According to r2SCAN on r2SCAN+rVV10 geometries, a surface O atom (bonded to Si, and to Si of the adsorbate; 0.9 Å below the adsorbate-free surface's top heavy atom) beside reacted SiF4 (split into F3Si (on O) and F (on Si)) on dehydrated amorphous SiO2 with strained, exposed Si sites and 1.4 free OH/nm² (surface coverage 0.69 nm⁻²) (remark: one small patch, and a learned potential made the glass; the surface is metastable, as it has a lower form; other products may be lower) has a Bader charge of O (ground state) of -1.62 e and a Bader charge of O (with the core hole, counting its charge) of -0.89 e. At the r2SCAN level, an added oxygen atom in amorphous Ru37Ta37N26 (in one cell, at the highest saddle of the easiest endless path, with nearby atoms Ru 2.01, Ta 2.01, Ta 2.02 Å away) (remark: a learned potential made the glass) shows a Bader charge of O of -1.18 e, a rough partial volume of O of 8.8 Å³ and a largest displacement of a host atom (one of Ru) of 0.86 Å.